Simulation summary

## AlN, point defect Cr_Al, charge 0, spin 3/2, about Cs symmetry, nucleus: Al with 4 N at 1.89 to 1.90 Å, 3.13 Å from the atom with the most spin
HSE06 results
remark: the isotropic part lacks core polarization
a_iso(²⁷Al): 4.04 MHz
²⁷Al dipolar hyperfine coupling b (A∥ = a_iso + 2b): 0.69 MHz

## sapphire (Al2O3), N_O-Zn_Al pair, charge 0, spin 1, about C1 symmetry, nucleus: Al with 5 O at 1.84 to 1.97 Å and 1 N at 1.90 Å, 1.9 Å from the atom with the most spin
r2SCAN on HSE06 geometries results
remark: the isotropic part lacks core polarization
a_iso(²⁷Al): -23.5 MHz
²⁷Al dipolar hyperfine coupling b (A∥ = a_iso + 2b): 0.86 MHz

## rutile SnO2 (space group P42/mnm), Al on Sn's site next to Al on Sn's site, charge -1, spin 1/2, about Cs symmetry, nucleus: Al with 6 O at 1.87 to 2.16 Å, part of the defect, 2.16 Å from the atom with the most spin
r2SCAN on HSE06 geometries results
remark: the isotropic part lacks core polarization
a_iso(²⁷Al): -11.6 MHz
²⁷Al dipolar hyperfine coupling b (A∥ = a_iso + 2b): 0.68 MHz